Calculated properties

* amorphous HfO2 with 6.7 OH per nm², reaction [C6H5N]H* + ZrCp(NMe2)3 → [C6H5N]Zr(C5H5)(NMe2)2* + HNMe2 (ZrCp(NMe2)3 = (cyclopentadienyl)tris(dimethylamido)zirconium) at a full inhibitor layer of aniline (bound by aniline + OH* → C6H6N* + H2O; 4.2 per nm²), 1.19 nm² cell, gas at 10 Pa: transition-state theory on ωB97M-V//r2SCAN+rVV10 (remark: not checked against measurements; from a constrained structure, not a true saddle; one patch of a glass that a learned potential made; with estimated vibrations) log10 of the rate constant from the adsorbed state in s⁻¹ at 250 °C -21.8